Calculated properties

[r2SCAN+rVV10] MoReTe4 (space group #187), at 2 GPa: density of states within about 0.2 eV of the Fermi level = 0.577 states/eV per atom
[vdW-DF3-opt1] TaPd (space group P4/nmm): density of states within about 0.2 eV of the Fermi level = 0.579 states/eV per atom, mean Fermi velocity = 4.389 10⁵ m/s, shear modulus (Hill average) = 63.81 GPa, Young's modulus (Hill average) = 174.8 GPa, elastic constant C11 = 263.1 GPa, elastic constant C12 = 237.8 GPa
[r2SCAN+rVV10] Bi3Se4 (space group #166): density of states within about 0.2 eV of the Fermi level = 0.382 states/eV per atom, elastic constant C11 = 49.71 GPa, elastic constant C12 = 62.65 GPa, elastic constant C13 = 25.50 GPa, elastic constant C33 = 32.76 GPa, elastic constant C44 = 19.17 GPa
[r2SCAN meta-GGA] InBAs2 (space group P3m1), on the lattice of InBP2: density of states within about 0.2 eV of the Fermi level = 0.163 states/eV per atom
[r2SCAN+SOC] VGe2 (space group #139): density of states within about 0.2 eV of the Fermi level = 0.409 states/eV per atom, mean Fermi velocity = 5.144 10⁵ m/s
[r2SCAN meta-GGA] Pd3In (space group #221), [111] axis strained by +1.6%, remaining dimensions unchanged: density of states within about 0.2 eV of the Fermi level = 0.765 states/eV per atom, mean Fermi velocity = 3.651 10⁵ m/s, energy relative to the unstrained cell = 2.988 meV/atom, uniaxial stress, positive in tension = 3.728 GPa
[optB88-vdW] Cr3Pd (space group #223): density of states within about 0.2 eV of the Fermi level = 1.374 states/eV per atom
[HSE06 hybrid DFT] Ta2Si (space group I4/mcm), +1.6% uniaxial strain along [100]: density of states within about 0.2 eV of the Fermi level = 0.378 states/eV per atom, energy relative to the unstrained cell = 2.737 meV/atom, uniaxial stress, positive in tension = 3.707 GPa